When In$_4$SnC$_2$S (space group P$\bar{6}$m2) is calculated with TM, the calculated band-gap energy is 0.00 eV.

We ran DFT-HSE06 on Pt2Ni3Al5 (space group P4/mmm) and found that its calculated band-gap energy is 0.00 eV.

When SbNO2F6 (space group Cmmm) is calculated with DFT (LDA), the calculated band-gap energy is 3.48 eV.

We ran DFT-HSE06 on Au$_2$GaSn$_2$ (space group Cmc2$_1$) and found that its calculated band-gap energy is 0.00 eV.

We ran DFT-HSE06 on PuCd$_3$ (space group Pm$\bar{3}$m) (remark: not the ground state) and found that its calculated band-gap energy is 0.00 eV.

We ran DFT-HSE06 on BaLaS2Br (space group P4/nmm) and found that its calculated band-gap energy is 0.00 eV.

When MgHfNi4 (space group F-43m) (-3.6% biaxial strain in the (001) plane, other dimensions held) is calculated with DFT-HSE06, the calculated band-gap energy is 0.00 eV.

We ran DFT-HSE06 on Cr3As (space group Pm-3n) and found that its calculated band-gap energy is 0.00 eV.

When Mg$_2$SnSiN$_4$ (space group I$\bar{4}$) (+2% uniaxial strain along [001]) is calculated with HSE06@PBE, the calculated band-gap energy is 3.37 eV.

When Ca$_2$FeIr$_4$Ge$_3$ (space group P$\bar{4}$m2) is calculated with v2-sregTM, the calculated band-gap energy is 0.00 eV.

When Be4HgTe5 (space group I-4m2) is calculated with DFT-HSE06, the calculated band-gap energy is 1.94 eV.

We ran DFT-PBEsol on Fe$_3$Cu$_5$ (space group P2/m) (remark: doubtful) and found that its calculated band-gap energy is 0.00 eV.